Crystal & Symmetry & Case & Method & Remark & Result \\
\hline
SrO4Br2 & Ccce & - & HSE06+BSE & - & binding energy of the lowest direct exciton 2.147 eV \\
ordered GaP$_{0.8}$Sb$_{0.2}$ & No. 44 & - & r²SCAN & without LO-TO splitting & top optical phonon 381 cm-1 \\
Al$_2$As$_2$GaSb & No. 44 & - & LDA & without LO-TO splitting & top optical phonon 354 cm-1 \\
BaFeO$_6$S & No. 149 & - & PBEsol+SOC & - & largest spin moment on one atom 1.658 μB; largest orbital moment on one atom, in size 0.001 μB \\
CsK$_2$TlCl$_4$ (cesium potassium thallium chloride) & No. 10 & ε$_{biax}$ = +2.4% in the (001) plane & r2SCAN+SOC & - & volume 35.0 Å³/atom \\
GeK$_2$SnTe$_4$ & No. 42 & - & MACE-MPA-0 (machine-learned potential) & - & volume 45.2 Å³/atom \\
Cu$_4$AlGaS$_6$ (copper aluminum gallium sulfide) & No. 8 & +2.4% biaxial strain in (001), no Poisson relaxation & HSE06 & - & density of states within about 0.4 eV of the Fermi level 0.400 states/eV per atom; energy relative to the unstrained cell 10.92 meV/atom; mean in-plane stress, positive in tension 3.669 GPa \\
Zr2RuCo3 & R-3m & - & SCAN+rVV10 & doubtful: the cells may be in different spin or electronic states, so their differences needn't come from the stated change & density of states within about 0.2 eV of the Fermi level 1.082 states/eV per atom \\
ordered In$_{0.8}$Al$_{0.2}$N & No. 160 & - & GW (G0W0 from r2SCAN) & - & calculated smallest direct gap 0.669 eV \\
Ta-Cr compound Ta$_4$Cr$_3$ & No. 139 & at the lattice parameters of Ta$_4$Mo$_3$ & MACE-MPA-0 (machine-learned potential) & - & lowest optical phonon at the zone centre (negative if imaginary) 49.72 cm⁻¹ \\
AgAu5In & Cm & - & GGA-PBEsol & - & density of states within about 0.4 eV of the Fermi level 0.286 states/eV per atom; highest zone-centre vibration of the computed cell 141.2 cm⁻¹; energy of mixing from Ag6In and Au6In in the C2/m structure -26.75 meV/atom \\
Al8P5Sb3 & Pm & +2.25% biaxial strain in the (010) plane & HSE06 & - & lowest optical phonon at the zone centre (negative if imaginary) 52.57 cm⁻¹ \\